Computed values

With rev-vdW-DF2, we obtain for interstitial C in the subsurface of ferromagnetic Co(0001) (most stable subsurface site within 2.15 Å of the surface, 2.1 C per nm²) a C vibrational frequency (lowest of three modes, frozen lattice) of 609 cm⁻¹, a middle of three vibrational eigenfrequencies with only the C atom free to move of 616 cm⁻¹ and a frequency ν of the stiffest of the three localized C modes with the host held fixed of 617 cm⁻¹.
Calculations on the transition state for diffusion of C into the Mo(100) surface (1.3 C atoms/nm², between its most stable site up to 2.15 Å deep and that 2.15 to 4.3 Å deep) with rev-vdW-DF2 yield a ν⊥(C) (lower of two modes perpendicular to the path, fixed host) of 626 cm⁻¹ and a vibrational wavenumber of C in the frozen host (upper of two modes normal to the path) of 666 cm⁻¹.